DFT results

Task: estimate the HSE06 on r²SCAN geometries result for an O atom (neighbours Zn at 1.93 Å (which has 4 O), Zn at 1.98 Å (4 O), Zn at 2.00 Å (4 O), In at 2.35 Å (5 O); 3.05 Å from the defect) at an O vacancy holding one H (charge +1; as H on metal; the missing O was bonded to 3 In and 1 Zn; nearest metals Zn at 1.9 Å, In at 2.1 Å, In at 2.2 Å, In at 2.8 Å and Zn at 3.0 Å) in amorphous In-Ga-Zn oxide (In:Ga:Zn = 5:1:3) (remark: such values missed their lab check; a learned potential made the glass).
Answer: quadrupole coupling C_Q of ¹⁷O 5.64 MHz and field-gradient asymmetry η 0.46

Q: What does DFT (r2SCAN) give for an O atom (bonded to 1 In, 1 Ga and 1 Zn; 3.34 Å from the defect) at an O vacancy holding one H (charge -1; as H on metal; the missing O was bonded to 1 In, 1 Ga and 1 Zn; nearest metals Ga at 1.7 Å, Zn at 1.7 Å, In at 2.4 Å, Ga at 2.6 Å and In at 2.9 Å) in amorphous InGaZnO4 (remark: such values missed their lab check; a learned potential made the glass; it may ionize in a larger cell; metals trap two of the electrons, and in HSE06 such forms are almost never as stable as charge +1; the sign means little, as η is near 1)?
A: The quadrupole coupling C_Q of ¹⁷O is 2.88 MHz and the field-gradient asymmetry η is 0.93.

Task: estimate the DFT (r2SCAN) result for an O atom (bonded to 1 In and 2 Ga; 2.84 Å from the defect) at an O vacancy holding one H (charge -1; as H on metal; the missing O was bonded to 1 In, 2 Ga and 1 Zn; nearest metals Ga at 1.6 Å, Ga at 1.8 Å, Zn at 2.5 Å, In at 2.8 Å and Ga at 3.3 Å) in amorphous phase of In-Ga-Zn-O with 2:3:1 cation stoichiometry (remark: such values missed their lab check; a learned potential made the glass; metals trap two of the electrons, and in HSE06 such forms are almost never as stable as charge +1).
Answer: quadrupole coupling C_Q of ¹⁷O 5.02 MHz and field-gradient asymmetry η 0.43

Task: estimate the DFT (r2SCAN) result for an O atom (bonded to 4 Zn; 2.89 Å from the defect) at an O vacancy holding two H (charge 0; as two H on metals; the missing O was bonded to 4 Zn; nearest metals Zn at 1.7 Å, Zn at 2.0 Å, Zn at 2.5 Å, Zn at 3.1 Å and Zn at 3.4 Å) in amorphous In-Zn mixed oxide with a molar In-to-Zn ratio of 1:3 (remark: such values missed their lab check; a learned potential made the glass; includes a lasting rearrangement of the glass).
Answer: quadrupole coupling C_Q of ¹⁷O 1.73 MHz and field-gradient asymmetry η 0.60

Q: What does DFT (r2SCAN) give for an O atom (bonded to 3 In and 1 Zn; 2.82 Å from the defect) at an O vacancy holding two H (charge 0; as two H on metals; the missing O was bonded to 3 In; nearest metals In at 1.9 Å, In at 2.3 Å, In at 2.4 Å, Zn at 3.2 Å and Zn at 3.3 Å) in amorphous In-Zn mixed oxide with a molar In-to-Zn ratio of 1:1 (remark: such values missed their lab check; a learned potential made the glass; includes a lasting rearrangement of the glass)?
A: The quadrupole coupling C_Q of ¹⁷O is 2.97 MHz and the field-gradient asymmetry η is 0.27.

Task: estimate the HSE06 on r²SCAN geometries result for an O atom (bonded to 1 In and 2 Ga; 3.83 Å from the defect) at interstitial H (charge +1; as a hydroxyl; nearest metals Ga at 2.4 Å, Ga at 2.6 Å, Ga at 2.9 Å, Ga at 2.9 Å and In at 3.1 Å) in amorphous In-Ga mixed oxide with a molar In-to-Ga ratio of 1:5 (remark: such values missed their lab check; a learned potential made the glass; includes a lasting rearrangement of the glass).
Answer: quadrupole coupling C_Q of ¹⁷O 4.39 MHz

Q: What does DFT (r2SCAN) give for an O atom (bonded to 4 In; 3.44 Å from the defect) at an O vacancy holding one H (charge +1; as H on metal; the missing O was bonded to 1 In and 2 Ga; nearest metals Ga at 1.9 Å, Ga at 2.5 Å, In at 2.6 Å, In at 2.9 Å and Ga at 3.6 Å) in amorphous In-Ga oxide (In:Ga = 2:1) (remark: such values missed their lab check; a learned potential made the glass)?
A: The quadrupole coupling C_Q of ¹⁷O is 3.15 MHz and the field-gradient asymmetry η is 0.74.

Q: What does LAK on r²SCAN geometries give for an O atom (bonded to 3 In and 1 Zn; 3.29 Å from the defect) at interstitial H (charge -1; as a hydroxyl; nearest metals In at 2.6 Å, In at 2.8 Å, In at 2.8 Å, In at 2.8 Å and In at 2.8 Å) in amorphous In-Zn mixed oxide with a molar In-to-Zn ratio of 5:1 (remark: such values missed their lab check; a learned potential made the glass; it may ionize in a larger cell; metals trap two of the electrons, and in HSE06 such forms are almost never as stable as charge +1; includes a lasting rearrangement of the glass)?
A: The quadrupole coupling C_Q of ¹⁷O is 2.56 MHz.

Task: estimate the LAK on r²SCAN geometries result for an O atom (bonded to 3 Ga; 3.35 Å from the defect) at interstitial H (charge -1; as H on metal; nearest metals Ga at 1.6 Å, Ga at 1.8 Å, Zn at 2.8 Å, Ga at 3.1 Å and In at 3.2 Å) in amorphous phase of In-Ga-Zn-O with 1:4:1 cation stoichiometry (remark: such values missed their lab check; a learned potential made the glass; usually not the lowest form at this charge).
Answer: quadrupole coupling C_Q of ¹⁷O 4.23 MHz

Q: What does HSE06 on r²SCAN geometries give for an O atom (bonded to 1 In, 2 Ga and 1 Zn; 3.75 Å from the defect) at an O vacancy holding two H (charge +2; as one H on metal and a hydroxyl; the missing O was bonded to 2 Ga and 1 Zn; nearest metals Ga at 1.6 Å, Zn at 2.7 Å, Ga at 2.8 Å, Ga at 2.8 Å and Ga at 3.1 Å) in amorphous phase of In-Ga-Zn-O with 1:2:1 cation stoichiometry (remark: such values missed their lab check; a learned potential made the glass)?
A: The quadrupole coupling C_Q of ¹⁷O is -1.18 MHz.

Task: estimate the LAK on r²SCAN geometries result for an O atom (bonded to 2 In and 2 Ga; to 1 In and 2 Ga without the defect; 3.78 Å from the defect) at an O vacancy with one H 3.5 Å away (charge -1; as H on metal; the missing O was bonded to 1 Ga and 3 Zn; the metals nearest to the vacant site are Zn at 1.5 Å, Ga at 1.7 Å, Zn at 2.0 Å, In at 3.3 Å and Ga at 3.5 Å) in amorphous phase of In-Ga-Zn-O with 3:2:1 cation stoichiometry (remark: such values missed their lab check; a learned potential made the glass; metals trap two of the electrons, and in HSE06 such forms are almost never as stable as charge +1).
Answer: quadrupole coupling C_Q of ¹⁷O 3.15 MHz

Q: What does DFT (r2SCAN) give for an O atom (bonded to 1 In, 1 Ga and 2 Zn; 3.52 Å from the defect) at interstitial H (charge -1; as a hydroxyl; nearest metals Zn at 2.6 Å, Zn at 2.7 Å, In at 2.7 Å, Ga at 3.0 Å and Zn at 3.2 Å) in amorphous In-Ga-Zn oxide (In:Ga:Zn = 2:1:2) (remark: such values missed their lab check; a learned potential made the glass; it may ionize in a larger cell; metals trap two of the electrons, and in HSE06 such forms are almost never as stable as charge +1; includes a lasting rearrangement of the glass)?
A: The quadrupole coupling C_Q of ¹⁷O is -2.98 MHz and the field-gradient asymmetry η is 0.34.

Task: estimate the LAK on r²SCAN geometries result for an O atom (bonded to 2 In and 1 Ga at 1.79 to 2.22 Å) in amorphous phase of In-Ga-Zn-O with 4:1:1 cation stoichiometry (quenched sample no. 5, free of defects) (remark: such values missed their lab check; a learned potential made the glass; the sign means little, as η is near 1).
Answer: quadrupole coupling C_Q of ¹⁷O -3.31 MHz

Task: estimate the HSE06 on r²SCAN geometries result for an O atom (bonded to 2 Ga and 1 Zn; 2.57 Å from the defect) at an O vacancy with two H 2.7 and 4.2 Å away (charge +2; as one H on metal and a hydroxyl; the missing O was bonded to 3 Ga; the metals nearest to the vacant site are Ga at 2.0 Å, Ga at 2.1 Å, Ga at 2.4 Å, Ga at 2.8 Å and Ga at 3.4 Å) in amorphous Ga-Zn oxide (Ga:Zn = 5:1) (remark: such values missed their lab check; a learned potential made the glass).
Answer: quadrupole coupling C_Q of ¹⁷O -5.51 MHz

Q: What does LAK on r²SCAN geometries give for an O atom (bonded to 1 In and 3 Zn at 1.89 to 2.14 Å) in amorphous In-Zn mixed oxide with a molar In-to-Zn ratio of 2:1 (quenched sample no. 6, free of defects) (remark: such values missed their lab check; a learned potential made the glass)?
A: The quadrupole coupling C_Q of ¹⁷O is 2.01 MHz.

Q: What does LAK on r²SCAN geometries give for an O atom (bonded to 2 Ga and 1 Zn at 1.83 to 1.93 Å) in amorphous phase of In-Ga-Zn-O with 1:3:2 cation stoichiometry (quenched sample no. 8, free of defects) (remark: such values missed their lab check; a learned potential made the glass; the sign means little, as η is near 1)?
A: The quadrupole coupling C_Q of ¹⁷O is -4.31 MHz.

Task: estimate the LAK on r²SCAN geometries result for an O atom (bonded to 1 In and 3 Zn; 2.70 Å from the defect) at an O vacancy holding one H (charge -1; as H on metal; the missing O was bonded to 2 In and 2 Zn; nearest metals Zn at 1.9 Å, In at 2.1 Å, In at 2.3 Å, Zn at 2.7 Å and Zn at 3.2 Å) in amorphous In-Zn mixed oxide with a molar In-to-Zn ratio of 1:2 (remark: such values missed their lab check; a learned potential made the glass; it may ionize in a larger cell; metals trap two of the electrons, and in HSE06 such forms are almost never as stable as charge +1).
Answer: quadrupole coupling C_Q of ¹⁷O -1.32 MHz

Task: estimate the LAK on r²SCAN geometries result for an O atom (bonded to 3 In and 1 Ga; 2.92 Å from the defect) at an O vacancy (charge 0; the missing O was bonded to 4 In; nearest metals In at 1.7 Å, In at 2.3 Å, In at 2.6 Å, In at 2.7 Å and Ga at 2.9 Å) in amorphous In-Ga mixed oxide with a molar In-to-Ga ratio of 3:1 (remark: such values missed their lab check; a learned potential made the glass; it may ionize in a larger cell).
Answer: quadrupole coupling C_Q of ¹⁷O 2.50 MHz

Task: estimate the DFT (r2SCAN) result for an O atom (bonded to 1 Ga and 4 Zn; 2.67 Å from the defect) at interstitial H (charge -1; as H on metal; nearest metals Zn at 1.6 Å, Zn at 1.7 Å, Ga at 2.5 Å, Zn at 2.5 Å and Ga at 3.0 Å) in amorphous phase of In-Ga-Zn-O with 2:1:3 cation stoichiometry (remark: such values missed their lab check; a learned potential made the glass; usually not the lowest form at this charge).
Answer: quadrupole coupling C_Q of ¹⁷O -1.05 MHz and field-gradient asymmetry η 0.45

Task: estimate the r²SCAN with semicore states result for an O atom (bonded to 2 In and 2 Ga at 1.90 to 2.34 Å) in amorphous In-Ga mixed oxide with a molar In-to-Ga ratio of 1:1 (quenched sample no. 6, free of defects) (remark: such values missed their lab check; a learned potential made the glass).
Answer: quadrupole coupling C_Q of ¹⁷O 4.51 MHz

Q: What does LAK on r²SCAN geometries give for an O atom (bonded to 2 Ga and 1 Zn; to 2 Ga and 2 Zn without the defect; 2.91 Å from the defect) at an O vacancy holding two H (charge +2; as one H on metal and a hydroxyl; the missing O was bonded to 2 Ga and 1 Zn; nearest metals Ga at 1.7 Å, Zn at 2.0 Å, Ga at 2.9 Å, Zn at 3.0 Å and Ga at 3.3 Å) in amorphous Ga-Zn mixed oxide with a molar Ga-to-Zn ratio of 1:5 (remark: such values missed their lab check; a learned potential made the glass; the sign means little, as η is near 1)?
A: The quadrupole coupling C_Q of ¹⁷O is 3.94 MHz.

Q: What does LAK on r²SCAN geometries give for an O atom (neighbours Ga at 1.78 Å (which has 4 O), Zn at 1.96 Å (3 O), In at 2.12 Å (5 O); 2.52 Å from the defect) at an O vacancy with one H 2.4 Å away (charge -1; as H on metal; the missing O was bonded to 2 In, 1 Ga and 1 Zn; the metals nearest to the vacant site are In at 1.7 Å, Ga at 1.9 Å, Zn at 2.3 Å, In at 2.6 Å and Zn at 3.4 Å) in amorphous phase of In-Ga-Zn-O with 1:3:6 cation stoichiometry (remark: such values missed their lab check; a learned potential made the glass; it may ionize in a larger cell; metals trap two of the electrons, and in HSE06 such forms are almost never as stable as charge +1)?
A: The quadrupole coupling C_Q of ¹⁷O is 4.61 MHz and the field-gradient asymmetry η is 0.67.

Q: What does DFT (r2SCAN) give for an O atom (bonded to 2 Ga and 1 Zn; 2.93 Å from the defect) at an O vacancy (charge +2; the missing O was bonded to 3 Ga; nearest metals Ga at 2.5 Å, Ga at 3.3 Å, Zn at 3.3 Å, Zn at 3.4 Å and Ga at 3.5 Å) in amorphous Ga-Zn mixed oxide with a molar Ga-to-Zn ratio of 2:1 (remark: such values missed their lab check; a learned potential made the glass; includes a lasting rearrangement of the glass)?
A: The quadrupole coupling C_Q of ¹⁷O is 4.75 MHz and the field-gradient asymmetry η is 0.59.

Q: What does LAK on r²SCAN geometries give for an O atom (bonded to 2 Ga and 1 Zn; 3.70 Å from the defect) at interstitial H (charge -1; as a hydroxyl; nearest metals Ga at 2.3 Å, Zn at 2.5 Å, Ga at 2.5 Å, Ga at 2.8 Å and Zn at 3.0 Å) in amorphous phase of In-Ga-Zn-O with 1:1:2 cation stoichiometry (remark: such values missed their lab check; a learned potential made the glass; metals trap two of the electrons, and in HSE06 such forms are almost never as stable as charge +1; includes a lasting rearrangement of the glass)?
A: The quadrupole coupling C_Q of ¹⁷O is 4.87 MHz.

Q: What does LAK on r²SCAN geometries give for an O atom (of a hydroxyl; neighbours In at 2.15 Å (which has 5 O), In at 2.34 Å (6 O), In at 2.52 Å (5 O); H at 0.978 Å; 0.98 Å from the defect) at interstitial H (charge +1; as a hydroxyl; nearest metals In at 2.6 Å, In at 2.7 Å, In at 2.8 Å, In at 2.9 Å and Ga at 3.1 Å) in amorphous phase of In-Ga-Zn-O with 4:2:3 cation stoichiometry (remark: such values missed their lab check; a learned potential made the glass; the sign means little, as η is near 1)?
A: The quadrupole coupling C_Q of ¹⁷O is -6.12 MHz and the field-gradient asymmetry η is 0.82.

Task: estimate the DFT (r2SCAN) result for an O atom (bonded to 1 Ga and 2 Zn; 3.88 Å from the defect) at interstitial H (charge +1; as a hydroxyl; nearest metals Zn at 2.5 Å, Ga at 2.5 Å, Ga at 2.5 Å, Ga at 2.6 Å and Zn at 2.8 Å) in amorphous Ga-Zn mixed oxide with a molar Ga-to-Zn ratio of 1:1 (remark: such values missed their lab check; a learned potential made the glass; includes a lasting rearrangement of the glass).
Answer: quadrupole coupling C_Q of ¹⁷O 5.31 MHz and field-gradient asymmetry η 0.52

Q: What does HSE06 on r²SCAN geometries give for an O atom (bonded to 3 In and 1 Zn; to 3 In without the defect; 2.76 Å from the defect) at an O vacancy holding one H (charge -1; as H on metal; the missing O was bonded to 4 In; nearest metals In at 1.5 Å, In at 2.1 Å, In at 2.2 Å, In at 2.5 Å and Zn at 3.7 Å) in amorphous phase of In-Ga-Zn-O with 5:1:6 cation stoichiometry (remark: such values missed their lab check; a learned potential made the glass; it may ionize in a larger cell; metals trap two of the electrons, and in HSE06 such forms are almost never as stable as charge +1)?
A: The quadrupole coupling C_Q of ¹⁷O is 2.72 MHz.

Task: estimate the LAK on r²SCAN geometries result for an O atom (bonded to 3 In; 3.32 Å from the defect) at an O vacancy (charge +2; the missing O was bonded to 2 In and 2 Zn; nearest metals Zn at 2.2 Å, In at 2.3 Å, In at 2.5 Å, Zn at 2.5 Å and In at 3.4 Å) in amorphous In-Ga-Zn oxide (In:Ga:Zn = 10:1:1) (remark: such values missed their lab check; a learned potential made the glass).
Answer: quadrupole coupling C_Q of ¹⁷O 4.35 MHz

Task: estimate the DFT (r2SCAN) result for an O atom (bonded to 3 Ga; 3.76 Å from the defect) at an O vacancy holding one H (charge +1; as H on metal; the missing O was bonded to 3 Ga; nearest metals Ga at 1.8 Å, Ga at 2.2 Å, Ga at 2.3 Å, Ga at 3.1 Å and Ga at 3.6 Å) in amorphous Ga2O3 (remark: such values missed their lab check; a learned potential made the glass).
Answer: quadrupole coupling C_Q of ¹⁷O 5.05 MHz and field-gradient asymmetry η 0.36

Task: estimate the r²SCAN with semicore states result for an O atom (bonded to 1 Ga and 3 Zn at 1.90 to 2.19 Å) in amorphous Ga-Zn mixed oxide with a molar Ga-to-Zn ratio of 1:2 (quenched sample no. 3, free of defects) (remark: such values missed their lab check; a learned potential made the glass).
Answer: quadrupole coupling C_Q of ¹⁷O 3.02 MHz

Task: estimate the DFT (r2SCAN) result for an O atom (bonded to 4 In; 3.18 Å from the defect) at interstitial H (charge +1; as a hydroxyl; nearest metals In at 2.6 Å, In at 2.6 Å, In at 2.6 Å, In at 2.7 Å and In at 2.8 Å) in amorphous In2O3 (remark: such values missed their lab check; a learned potential made the glass).
Answer: quadrupole coupling C_Q of ¹⁷O 1.35 MHz and field-gradient asymmetry η 0.89